| formula | symmetry | system | functional | calculated Eg [eV] |
|---|---|---|---|---|
| GeSi5 | I-4m2 | at p = 1 GPa | HSE06 | 1.11 |